DFT results

bilayer of ZrSSe (S-Zr-Se from the bottom) midway between AbC AbC and AbC BcA stacking, sites lettered from the bottom, anions in capitals | optB86b-vdW (remark: not checked against measurements; sensitive to the choice of valence shells) | relative energy with respect to AbC AbC stacking: 29.29 meV per unit cell | vdW gap d_vdW (atomic plane to atomic plane): 3.122 Å
two-layer ZrSSe on ZrS2 heterostructure in the AbC CaB stacking, with Se-Zr-S sequence from the bottom in the top layer, sites lettered from the bottom, anions in capitals, strained to a common lattice | HSE06-D3(BJ) on r2SCAN+rVV10 geometries (remark: not checked against measurements; sensitive to the layer spacing, which this method didn't relax) | relative energy with respect to AbC AbC stacking: 125.92 meV per unit cell
bilayer GeI2 (parallel, AbC BcA stacking), sites lettered from the bottom, anions in capitals | LDA (remark: not checked against measurements) | relative energy with respect to AbC AbC stacking: 9.06 meV per unit cell | vdW gap d_vdW (atomic plane to atomic plane): 3.276 Å | interlayer shear mode frequency in the rigid-layer approximation: 11.9 cm⁻¹ | rigid-layer breathing mode frequency: 26.3 cm⁻¹
parallel-stacked MgCl2 on top of PtS2, halfway from AbC AbC to AbC BcA stacking, sites lettered from the bottom, anions in capitals, strained to a common lattice | optB86b-vdW (remark: not checked against measurements) | relative energy with respect to AbC AbC stacking: 13.52 meV per unit cell | vdW gap d_vdW (atomic plane to atomic plane): 3.178 Å | dipole potential step (upper vacuum relative to lower vacuum): 164.2 mV
a bilayer of ZrSSe (Se-Zr-S from the bottom) on SnS2 in AbC BcA stacking, sites lettered from the bottom, anions in capitals, strained to a common lattice | HSE06-D3(BJ) on r2SCAN+rVV10 geometries (remark: not checked against measurements; sensitive to the layer spacing, which this method didn't relax) | relative energy with respect to AbC AbC stacking: 24.64 meV per unit cell
PtSSe (S-Pt-Se from the bottom) on PtSe2 bilayer with the top layer displaced halfway from the AbC AbC toward the AbC BcA stacking, sites lettered from the bottom, anions in capitals, strained to a common lattice | optB86b-vdW (remark: not checked against measurements; sensitive to the choice of valence shells) | relative energy with respect to AbC AbC stacking: 70.54 meV per unit cell | vdW gap d_vdW (atomic plane to atomic plane): 2.952 Å
SnSSe (S-Sn-Se from the bottom) on HfSe2 at an upper-layer sliding of 5/12 of the long cell diagonal from AbC CaB stacking, sites lettered from the bottom, anions in capitals, strained to a common lattice, AbC AbC is at 1/3 | r2SCAN+rVV10 (remark: not checked against measurements) | relative energy with respect to AbC AbC stacking: 11.89 meV per unit cell | vdW gap d_vdW (atomic plane to atomic plane): 3.121 Å | dipole potential step (upper vacuum relative to lower vacuum): 248.7 mV
parallel bilayer of MgCl2 on PtSe2 with its upper layer shifted 5/6 of the cell's long diagonal from AbC CaB stacking, sites lettered from the bottom, anions in capitals, strained to a common lattice, AbC AbC is at 1/3 | r2SCAN+rVV10 (remark: not checked against measurements) | relative energy with respect to AbC AbC stacking: 32.45 meV per unit cell | vdW gap d_vdW (atomic plane to atomic plane): 3.564 Å | dipole potential step (upper vacuum relative to lower vacuum): 103.9 mV
bilayer of PtSSe (S-Pt-Se from the bottom) in AbC CaB stacking, sites lettered from the bottom, anions in capitals | rev-vdW-DF2 (remark: not checked against measurements; sensitive to the choice of valence shells) | relative energy with respect to AbC AbC stacking: 134.36 meV per unit cell | vdW gap d_vdW (atomic plane to atomic plane): 3.642 Å
a bilayer of ZrSSe (Se-Zr-S from the bottom) on PtSe2 with its upper layer shifted 7/12 of the cell's long diagonal from AbC CaB stacking, sites lettered from the bottom, anions in capitals, strained to a common lattice, AbC AbC is at 1/3 | r2SCAN+rVV10 (remark: not checked against measurements) | relative energy with respect to AbC AbC stacking: 27.31 meV per unit cell | vdW gap d_vdW (atomic plane to atomic plane): 3.223 Å | dipole potential step (upper vacuum relative to lower vacuum): 28.8 mV
parallel bilayer of CdI2-type CaCl2 in AbC CaB stacking, sites lettered from the bottom, anions in capitals | LDA (remark: not checked against measurements) | relative energy with respect to AbC AbC stacking: 46.72 meV per unit cell | vdW gap d_vdW (atomic plane to atomic plane): 3.539 Å
vertically stacked bilayer of SnSSe over SnSe2 (SnSSe ordered Se-Sn-S from below) in AbC BcA stacking, sites lettered from the bottom, anions in capitals, strained to a common lattice | rev-vdW-DF2 (remark: not checked against measurements; sensitive to the choice of valence shells) | relative energy with respect to AbC AbC stacking: 29.09 meV per unit cell | vdW gap d_vdW (atomic plane to atomic plane): 3.131 Å